Calculated properties

Crystal	Space group	Case	Functional	Remark	Magnetic moment per atom [μB per atom]
AlN2V	P-4m2	-	r²SCAN	-	0.50
Ag2AlNi	F-43m	on the lattice of NiCu2Al	LDA	-	0.00
BMgNi3	Pm-3m	on the lattice of MgCNi3	PBEsol	-	0.00
Co2MoRh	P4/mmm	-	PBE	-	0.17
Ti3CN	R3m	-	PW91	-	0.00
Cd3V	I4/mmm	-	WC	-	0.81
BiMgNi	F-43m	on the lattice of MgNiSb	LDA	-	0.00
Fe3Ag	Pm-3m	-	r²SCAN	-	2.09
RuAlN2	P-4m2	-	LDA	-	0.12
Ti2Mg	P63/mmc	-	LDA	-	0.00
VSe (vanadium monoselenide)	P6_3/mmc	-	r²SCAN	not the ground state	1.50
Cu2NiRu	I4/mmm	-	PBEsol	-	0.45